Simulation summary

- (11-20) HfTa2MoC3 surface [R3m], t_film = 6.2 Å: SevenNet-l3i5 (machine-learned potential) surface energy 2.64 J m⁻²
- Pt3Ag4 [R3], gold dopant on a silver site (site 1 of 2), 1 out of 16: r2SCAN energy of substitution -0.04 eV
- PdNiAuIn [Pmmm], neutral nickel antisite on the indium site, 32-site supercell: r2SCAN average outward relaxation of the first-neighbor shell around the defect -0.069 angstrom, largest displacement magnitude among host-lattice atoms 0.086 angstrom
- TaTiVSnS8 [P2/m]: LDA (remark: doubtful: it includes the strain energy of another functional's geometry) energy of mixing ΔE_mix (reference states: TaV2SnS8 and TaTi2SnS8, both in space group P2/m) 11.03 meV atom⁻¹
- Pd2InGa2 [Cm]: optPBE-vdW (remark: doubtful: it includes the strain energy of another functional's geometry) energy of mixing ΔE_mix (reference states: Pd2In3 and Pd2Ga3, both in space group P-3m1) 15.03 meV atom⁻¹
- (10-10) InAl2P2As surface [P6_3mc], t_film = 6.9 Å: HSE06 calculated lowest direct band-gap energy E_dir 1.841 eV
- (100) TiMnSb surface [P4/nmm], t_film = 6.1 Å: PET-OMat-S (machine-learned potential) surface energy 1.39 J m⁻²
- MnFe2Co2 [P3m1], Ga substituting for Fe (next to 9 Fe and 3 Mn), 25% Ga: HISS DOS near EF (about ±0.4 eV) 0.314 states/eV per atom, spin polarisation in the vicinity of the Fermi level -34.49 %, cell spin magnetic moment 25.69 μB, largest local spin magnetic moment μ_spin 4.253 μB